## Nb2Co3Ge (space group P63/mmc)
r²SCAN results
K_0: 197 GPa

## KNa2GaO3 (space group Pnma, No. 62)
r²SCAN results
hole effective mass along the a axis: 4.7 m_0
hole effective mass along b: 4.9 m_0
c-axis hole effective mass: 11 m_0